Computed values

formula, system, theory, remark, Arrhenius activation energy of the reaction from the adsorbed state (250 °C) [eV], log10 of the rate constant of the reaction from the adsorbed state in s⁻¹ (250 °C), log10 of the reverse rate constant in s⁻¹ (250 °C), log10 of the reaction probability per collision (250 °C)
bare W(110), "reaction Hf(NEtMe)4 → C12H31HfN4* + H* (by C-H scission; Hf(NEtMe)4 = tetrakis(ethylmethylamido)hafnium) at a full inhibitor layer of butanal (bound by butanal → C4H7O* + ½ H2; 4.0 per nm²), 1.48 nm² cell, gas at 10 Pa", transition-state theory on optB88-vdW//r2SCAN+rVV10, not checked against measurements; an unconfirmed saddle; with estimated vibrations, 1.91, -9.0, 8.8, -21.6